Simulation summary

crystal  space group  functional  remark  result
rhombohedral Cd7S2Te5  No. 160  PET-MAD-S 1.6 (machine-learned potential)  -  shear modulus (Hill average) 13.46 GPa; Young's modulus (Hill average) 36.48 GPa; elastic constant C11 63.34 GPa; elastic constant C12 31.44 GPa; elastic constant C13 29.34 GPa; elastic constant C33 71.75 GPa
tetragonal Al4RuSc5  No. 123  PET-MAD-S 1.6 (machine-learned potential)  -  shear modulus (Hill average) 56.18 GPa; Young's modulus (Hill average) 137.9 GPa; elastic constant C11 140.6 GPa; elastic constant C12 53.44 GPa; elastic constant C13 66.29 GPa; elastic constant C33 108.7 GPa
orthorhombic LuAt3  No. 63  PET-MAD-S 1.6+D3(BJ) (machine-learned potential)  -  shear modulus (Hill average) 10.72 GPa; Young's modulus (Hill average) 26.66 GPa; Poisson's ratio (Hill average) 0.243
tetragonal V2CO  No. 123  MACE-MPA-0 (machine-learned potential)  not the ground state  shear modulus (Hill average) 81.75 GPa; Young's modulus (Hill average) 206.9 GPa; elastic constant C11 344.6 GPa; elastic constant C12 169.6 GPa; elastic constant C13 87.75 GPa; elastic constant C33 136.1 GPa